compound	space group	theory	remark	result
ErNa$_{3}$Sb$_{2}$Te$_{6}$	C2/m	HSE06	4f levels left out	calculated least direct gap 2.05 eV; calculated band gap with spin-orbit coupling 1.62 eV; calculated least direct gap with spin-orbit coupling 1.91 eV
MgCdS2	P1	HSE06	-	calculated least direct gap 2.93 eV; calculated band gap with spin-orbit coupling 2.92 eV
C$_{5}$H$_{8}$S$_{2}$	P2$_{1}$/c	HSE06	-	calculated least direct gap 4.94 eV; calculated band gap with spin-orbit coupling 4.84 eV
Mn$_{2}$Rb$_{3}$Cl$_{7}$	I4/mmm	HSE06	-	calculated least direct gap 5.60 eV
TiGaMgO$_{4}$	P4$_{1}$22	HSE06	-	calculated least direct gap 2.54 eV
Ag3Sc3HfTe8	R-3m	HSE06	-	calculated least direct gap 0.97 eV; calculated band gap with spin-orbit coupling 0.42 eV; calculated least direct gap with spin-orbit coupling 0.65 eV
MnPaI6	C2/m	HSE06	-	calculated least direct gap 2.95 eV
InAg$_{2}$RbBr$_{6}$	R3	HSE06	-	calculated least direct gap 2.38 eV; calculated band gap with spin-orbit coupling 2.29 eV
Pt$_{2}$Y$_{2}$O$_{7}$	Fd$\bar{3}$m	HSE06	-	calculated least direct gap 3.61 eV; calculated band gap with spin-orbit coupling 3.08 eV; calculated least direct gap with spin-orbit coupling 3.31 eV
ZnP$_{4}$	P2$_{1}$/c	HSE06	-	calculated least direct gap 0.85 eV; calculated band gap with spin-orbit coupling 0.69 eV
Ba$_{2}$I$_{3}$Br	C2/m	HSE06	-	calculated least direct gap 4.92 eV; calculated band gap with spin-orbit coupling 4.56 eV; calculated least direct gap with spin-orbit coupling 4.65 eV
NaTlB$_{2}$F$_{8}$	P$\bar{3}$	HSE06	-	calculated least direct gap 7.61 eV; calculated band gap with spin-orbit coupling 7.09 eV; calculated least direct gap with spin-orbit coupling 7.16 eV
CdSbO$_{2}$F	P2$_{1}$/m	HSE06	-	calculated least direct gap 3.33 eV; calculated band gap with spin-orbit coupling 3.24 eV; calculated least direct gap with spin-orbit coupling 3.32 eV
LaCuSnSe2S	Cmcm	r²SCAN	-	calculated least direct gap 1.54 eV; calculated band gap with spin-orbit coupling 1.34 eV
MnRb$_{2}$SeS$_{2}$	C2/m	HSE06	-	calculated least direct gap 1.14 eV
CaHBr	Cmcm	HSE06	-	calculated least direct gap 5.40 eV; calculated band gap with spin-orbit coupling 5.38 eV
PdMn$_{2}$Tl$_{3}$Cl$_{9}$	P$\bar{3}$m1	HSE06	-	calculated least direct gap 2.27 eV
RbMn2PuI8	P-3	r²SCAN+U	-	calculated least direct gap 1.19 eV; calculated band gap with spin-orbit coupling 1.23 eV
C7H6N4S	P-1	HSE06	-	calculated least direct gap 2.88 eV; calculated band gap with spin-orbit coupling 2.85 eV
LaSiAs3	Pna21	HSE06	-	calculated least direct gap 0.81 eV
C$_{4}$H$_{4}$FN$_{3}$O	P2$_{1}$/c	HSE06	-	calculated least direct gap 4.50 eV; calculated band gap with spin-orbit coupling 4.01 eV
Mg$_{4}$CuO$_{5}$	C2/m	HSE06	-	calculated least direct gap 3.68 eV
Au$_{3}$Dy$_{3}$Sb$_{4}$	I$\bar{4}$3d	HSE06	4f levels left out	calculated least direct gap 1.13 eV; calculated band gap with spin-orbit coupling 0.86 eV; calculated least direct gap with spin-orbit coupling 1.00 eV
In$_{2}$CuLiS$_{4}$	I$\bar{4}$	r²SCAN	-	calculated least direct gap 1.15 eV